orthorhombic ordered W0.5Mo1.5Ta0.5Nb0.5 [Cmm2, orthorhombic]; DFT-PBEsol; polycrystalline longitudinal elastic wave velocity vl 5.510 km/s; shear sound speed (polycrystalline) 2.800 km/s; θD from elastic constants 370.3 K
orthorhombic YZrAg4 [Cmmm, orthorhombic]; DFT-PBEsol; polycrystalline longitudinal elastic wave velocity vl 4.207 km/s; shear sound speed (polycrystalline) 2.010 km/s; θD from elastic constants 250.7 K
orthorhombic Ru2CuAl3 [Amm2, orthorhombic]; DFT-PBEsol; polycrystalline longitudinal elastic wave velocity vl 6.397 km/s; shear sound speed (polycrystalline) 3.485 km/s; θD from elastic constants 487.1 K
Mo [Im-3m]; PET-OMAD-S (machine-learned potential); polycrystalline longitudinal elastic wave velocity vl 6.060 km/s; shear sound speed (polycrystalline) 2.981 km/s; θD from elastic constants 401.1 K [experiment: longitudinal speed of sound = 6475 m/s (293 K), transverse speed of sound = 3.4 km/s (293 K), Debye temperature = 450 K (bcc)]
monoclinic ordered BeZnTe0.5Se1.5 [Pm, monoclinic]; DFT-PBEsol; polycrystalline longitudinal elastic wave velocity vl 4.705 km/s; shear sound speed (polycrystalline) 2.635 km/s; θD from elastic constants 317.7 K
orthorhombic Ga3B2P5 [Imm2, orthorhombic]; DFT-PBEsol; polycrystalline longitudinal elastic wave velocity vl 7.332 km/s; shear sound speed (polycrystalline) 4.415 km/s; θD from elastic constants 573.9 K
monoclinic ordered CaAl0.5Ga1.5Te4 [Pm, monoclinic]; DFT-PBEsol; polycrystalline longitudinal elastic wave velocity vl 3.175 km/s; shear sound speed (polycrystalline) 1.815 km/s; θD from elastic constants 192.8 K
Ba2ZnPb [Fm-3m]; SevenNet-0 (machine-learned potential); polycrystalline longitudinal elastic wave velocity vl 2.207 km/s; shear sound speed (polycrystalline) 1.081 km/s; θD from elastic constants 107.2 K
monoclinic Ba3Sr3S2Se4 [C2, monoclinic]; DFT-PBEsol; polycrystalline longitudinal elastic wave velocity vl 4.134 km/s; shear sound speed (polycrystalline) 2.382 km/s; θD from elastic constants 249.9 K
monoclinic BeMg3SeTeS2 [Cm, monoclinic]; DFT-PBEsol; polycrystalline longitudinal elastic wave velocity vl 5.027 km/s; shear sound speed (polycrystalline) 2.448 km/s; θD from elastic constants 286.2 K
Ba2GaVO6 [Fm-3m]; PET-MAD-S 1.6 (machine-learned potential); polycrystalline longitudinal elastic wave velocity vl 6.822 km/s; shear sound speed (polycrystalline) 3.968 km/s; θD from elastic constants 567.9 K
monoclinic Ir4Sb3AsTe4 [Cm, monoclinic]; DFT-r2SCAN; polycrystalline longitudinal elastic wave velocity vl 4.720 km/s; shear sound speed (polycrystalline) 2.726 km/s; θD from elastic constants 318.7 K
monoclinic Co2SbAsS2 [P2_1, monoclinic]; DFT-PBEsol; polycrystalline longitudinal elastic wave velocity vl 6.353 km/s; shear sound speed (polycrystalline) 3.823 km/s; θD from elastic constants 511.1 K
cubic SrLaAgSn [F-43m, cubic]; MACE-MPA-0 (machine-learned potential); polycrystalline longitudinal elastic wave velocity vl 3.389 km/s; shear sound speed (polycrystalline) 1.844 km/s; θD from elastic constants 197.4 K
orthorhombic BaTiMnAs2O [Pmmm, orthorhombic]; DFT-PBEsol; polycrystalline longitudinal elastic wave velocity vl 4.712 km/s; shear sound speed (polycrystalline) 2.680 km/s; θD from elastic constants 334.8 K
rhombohedral VMo2P3 [R32, rhombohedral]; DFT-PBEsol; polycrystalline longitudinal elastic wave velocity vl 7.707 km/s; shear sound speed (polycrystalline) 4.473 km/s; θD from elastic constants 616.6 K
cubic ordered ZrRhAs0.25P0.75 [P-43m, cubic]; DFT-PBEsol; polycrystalline longitudinal elastic wave velocity vl 5.854 km/s; shear sound speed (polycrystalline) 2.897 km/s; θD from elastic constants 372.7 K
cubic Y4Pd3PtBi4 [P-43m, cubic]; DFT-HSE06; polycrystalline longitudinal elastic wave velocity vl 3.927 km/s; shear sound speed (polycrystalline) 2.156 km/s; θD from elastic constants 245.4 K
orthorhombic Fe5Ga [Cmmm, orthorhombic]; DFT-PBEsol; polycrystalline longitudinal elastic wave velocity vl 5.783 km/s; shear sound speed (polycrystalline) 2.998 km/s; θD from elastic constants 445.1 K
Au2Al2SeS3 [P1]; DFT-PBEsol; polycrystalline longitudinal elastic wave velocity vl 4.310 km/s; shear sound speed (polycrystalline) 2.269 km/s; θD from elastic constants 281.6 K
orthorhombic Zr6Ag3AlIn2 [Cmmm, orthorhombic]; DFT-PBEsol; polycrystalline longitudinal elastic wave velocity vl 4.700 km/s; shear sound speed (polycrystalline) 2.432 km/s; θD from elastic constants 300.1 K
monoclinic ordered Sn0.25Ge0.375Si0.375 [Cm, monoclinic]; DFT-PBEsol; polycrystalline longitudinal elastic wave velocity vl 5.179 km/s; shear sound speed (polycrystalline) 3.040 km/s; θD from elastic constants 346.4 K
orthorhombic LaAg2Pt3 [Cmmm, orthorhombic]; DFT-PBEsol; polycrystalline longitudinal elastic wave velocity vl 4.018 km/s; shear sound speed (polycrystalline) 2.034 km/s; θD from elastic constants 254.2 K
Zr6Cr3Ir2Pd [Cmmm]; DFT-PBEsol; polycrystalline longitudinal elastic wave velocity vl 5.069 km/s; shear sound speed (polycrystalline) 2.532 km/s; θD from elastic constants 329.4 K